First-principles data

With ωB97M-V/SMD//B3LYP-D4, we obtain for the aqueous cleavage of the Ge-Si bond of GeH(OH)2-SiH3 (a cluster model of SiGe) by OH⁻ (3 further explicit waters, etchant at 1 mol/L, associative path) (remark: this method missed its lab check) a ΔEel(separated reactants → reactant complex) of -54.7 kJ/mol, an E_elec rel. to isolated reactants (TS1, Ge-O formation/H transfer) of -30.1 kJ/mol, a ΔEel (separated reactants → INT1 adduct) of -56.1 kJ/mol, a second-step (Ge–Si bond scission) transition-state electronic energy relative to the reactants at infinite separation of 10.5 kJ/mol, an electronic energy of the post-cleavage intermediate Int2 (new ligand on the central atom) relative to the separated-reactant asymptote of -2.0 kJ/mol and an electronic energy ΔE of the third TS (transfer of H) measured from the isolated reactants of 18.0 kJ/mol. With RPBE on rescaled r2SCAN geometries (VASP), we obtain for Cd on Au's site at the coherent twin boundary on (111) in Au (Fm-3m) (remark: not checked against measurements) a segregation energy at the site closest to the fault plane (negative = bound) of -0.022 eV. With r²SCAN, we obtain for diffusion of the Ni self-interstitial along the Σ3 (111)[1-10] symmetric tilt grain boundary in fluorite NiSi2 (remark: not checked against measurements) a segregation energy referenced to the identical defect in bulk NiSi₂ (negative values favor segregation) of -1.52 eV. Calculations on H-passivated Si(110) slab, one H per top Si atom, with 2.4 HF per square nanometre adsorbed on it (surface unit cell of 1.25 nm²) with RPBE//r2SCAN+rVV10 (remark: a rebuilt layer, which a real surface needn't reach; r2SCAN+rVV10 missed its lab check on level shifts) yield a change in the vacuum level from the unmodified surface, with potentials aligned deep in the slab of 0.46 eV. With r²SCAN, we obtain for an O atom (bonded to 1 In, 2 Ga and 1 Zn at 1.93 to 2.27 Å) in InGaZnO₄ in a low-density amorphous state at 5.24 g/cm³ (defect-free, melt-quenched sample 3) (remark: such values missed their lab check; a learned potential made the glass) a ¹⁷O quadrupolar coupling constant C_Q of 1.03 MHz and a quadrupolar asymmetry parameter ηQ of 0.19. With LAK ΔSCF on r2SCAN geometries, we obtain for an In atom (with a share of the trapped electrons; neighbours O at 2.11 and 2.18 Å; nearest metal In at 2.83 Å; 1.76 Å from the defect) at an O vacancy holding one H (charge -1; as H on metal; the missing O was bonded to 2 In and 1 Ga; nearest metals In at 1.8 Å, In at 2.1 Å, Ga at 2.1 Å, In at 3.7 Å and Ga at 3.7 Å) in amorphous In-Ga oxide (In:Ga = 1:1) (remark: not checked against measurements; a learned potential made the glass; metals trap two of the electrons, and in HSE06 such forms are almost never as stable as charge +1; without the cell's charged background, about 0.2 eV higher per unit of positive charge) an In 3d core-level binding energy shift relative to the In average in the defect-free film of -0.31 eV. With GGA-PBEsol, we obtain for off-center H on Si's site in Ni2Si (Pnma) (remark: not checked against measurements) an E_f − E_f,min for H sites, Ni-rich limit bounded by zero native defect formation energy of 0.00 eV, an E_f − E_f,min for H sites, Si-rich limit bounded by zero native defect formation energy of 1.82 eV and an E_f − E_f,min for H sites at mid-range chemical potentials of 0.55 eV. Calculations on an O atom (neighbours Ga at 1.82 Å (which has 3 O), Zn at 1.97 Å (4 O), In at 2.26 Å (6 O); 1.74 Å from the defect) at an O vacancy (charge 0; the missing O was bonded to 1 In, 1 Ga and 1 Zn; nearest metals Ga at 1.4 Å, Zn at 2.0 Å, In at 2.0 Å, In at 3.3 Å and Zn at 3.4 Å) in amorphous phase of In-Ga-Zn-O with 2:3:1 cation stoichiometry with LAK on r2SCAN geometries (remark: such values missed their lab check; a learned potential made the glass) yield a ¹⁷O quadrupolar coupling constant C_Q of 4.04 MHz and a quadrupolar asymmetry parameter ηQ of 0.43. With r2SCAN ΔSCF on r2SCAN+rVV10 geometries, we obtain for an O atom (in HO2; bonded to O, and to Si of the surface; accepting an H bond from O) of reacted O3 (split into OH (with H from the slab, on Si) and HO2 (with H from the slab, on Si)) on 4H-SiC(0001), with one H on each top Si atom (coverage 1.02 per nm²) (remark: not checked against measurements; other products may be lower; less sure, as electrons probably drifted into a level that the hole pulls down) a core-level O 1s binding-energy shift (relative to O bonded to 2 O in gaseous O3) of -9.13 eV and a final-state (screening) part of the O 1s shift (relative to O bonded to 2 O in gaseous O3) of -3.01 eV. With CCSD(T)//ωB97X-D3(BJ), we obtain for the gas-phase dissociation MoMeCl3 → MoCl3 + CH3 (remark: not checked against measurements) a bond cleavage energy at 0 K of 2.25 eV. Calculations on the reaction O-H* + MoO2Cl2 → O-MoO2Cl* + HCl at a full inhibitor layer of pyrrole (bound by pyrrole + OH* → C4H4N* + H2O; 2.7 per nm²), less one molecule per cell, on amorphous Al₂O₃ surface with an OH density of 7.2 nm⁻² (at a gas pressure of 10 Pa, in a 1.11 nm² simulation cell) with transition-state theory on optB88-vdW//r2SCAN+rVV10 (remark: not checked against measurements; one patch of a glass that a learned potential made; the slab has a lower form; with estimated vibrations) yield an Ea,des of the gaseous product at 400 °C (Arrhenius) of 0.41 eV and a log10 of the first-order rate constant for desorption of the gaseous product in s⁻¹ at 400 °C of 12.0. With RPBE on r2SCAN+rVV10 geometries, we obtain for a short-circuited RuAl(001)/Al₀.₆₇Sc₀.₃₃N(0001)/RuAl(001) capacitor with a wurtzite film and Ru-terminated electrodes (film thickness: 8 cation planes, alloy order: zigzag minority-cation chains, electrodes: CsCl-type RuAl strained to the film, interfaces: abrupt, single domain) (remark: not checked against measurements; the electrode is strained by up to 5.5%) an out-of-plane electric field in the film (negative when opposite to the polarization) of -3.4 MV/cm. Calculations on an O atom (bonded to 3 In and 1 Zn; 3.50 Å from the defect) at interstitial H (charge -1; as H on metal; nearest metals In at 1.8 Å, Zn at 1.8 Å, In at 3.0 Å, Zn at 3.1 Å and Zn at 3.2 Å) in amorphous In-Ga-Zn oxide (In:Ga:Zn = 2:1:2) with HSE06 on r2SCAN geometries (remark: such values missed their lab check; a learned potential made the glass; usually not the lowest form at this charge) yield a ¹⁷O quadrupolar coupling constant C_Q of -2.27 MHz. Calculations on C bound to the Si vacancy in TiSi (Pnma) (C surrounded by 7 Ti and 2 Si, including the cost of creating the vacancy, relative to C in diamond and pure elemental Si) with PBEsol on rescaled r2SCAN geometries (remark: not checked against measurements) yield a solution energy E_sol excluding zero-point energy of 2.11 eV. Calculations on Pt in place of one Ir atom 1.8 Å below the Ir(100) surface with RPBE on rescaled rev-vdW-DF2 geometries (remark: the same calculation in rev-vdW-DF2 missed its lab check on pure metals; the real surface reconstructs, unlike this one) yield a formation energy of substitutional Pt on the Ir site (referenced to the elemental solids) of 0.35 eV and a solute segregation energy (zero at the corresponding site 3.8 Å deep, negative where this site is more stable) of 0.17 eV. Calculations on interstitial F at the coincidence interface of Al-terminated θ-CuAl2(001) with TiN(001) (one solute atom per 0.72 nm², matched at 1:4 surface cells, rotated by 0°, TiN strained by 0.3% and 0.3%) with GGA-PBEsol (remark: not checked against measurements; an idealized interface, with no sites tried inside the TiN) yield a most negative segregation energy from an interstitial site in bulk CuAl₂ (negative if segregation is favoured) of -0.82 eV.